Calculated properties

Within r²SCAN, Ge$_2$SiN$_4$ (space group Cc) is found to have an electron effective mass m* of 0.30 m_0.
Within GGA-PBEsol, Sr$_2$Pb$_2$ZrSnTi$_2$O$_{12}$ (space group I4mm) (-2% biaxial strain parallel to (110)) (remark: doubtful) is found to have a hole effective mass m$_h$* harmonically averaged over directions of 1.551 m_0.
Within PET-MAD-S 1.6 (machine-learned potential), Y$_3$Sc$_2$InN$_6$ (space group P3m1) is found to have a Hill shear modulus of 113.9 GPa, a Young's modulus (Voigt–Reuss–Hill average) of 277.9 GPa, a C11 of 325.7 GPa, a C12 of 89.19 GPa, a C13 of 78.05 GPa and a C33 of 345.4 GPa.
Within GGA-PBEsol, Zn$_4$SSe$_2$Te (space group P3m1) is found to have a hole effective mass m$_h$* harmonically averaged over directions of 0.254 m_0, a Hill shear modulus of 27.59 GPa, a Young's modulus (Voigt–Reuss–Hill average) of 72.10 GPa, a C11 of 101.0 GPa and a C12 of 45.91 GPa.
Sn3ZnO4 (space group P-1) was studied in LDA+U, where its computed electronic band gap equals 0.8 eV.
Within GGA-PBE, MoMn4Fe18B6 (space group F-43m) is found to have a net magnetic moment μ of 1.2 μB per atom.
Within GGA-PBE, Y$_4$OsCo$_6$Sn$_6$ (space group Im$\bar{3}$m) is found to have a heat of formation of -0.3 eV/atom.
Within GGA-PBE, Ca$_2$WMoO$_8$ (space group C2) ((010) biaxial strain, ε$_∥$ = +1%, ε$_⊥$ = 0) is found to have a hole effective mass m$_h$* harmonically averaged over directions of 3.617 m_0, a strain energy per atom of 1.441 meV atom⁻¹ and a mean in-plane stress (negative in compression) of 1.987 GPa.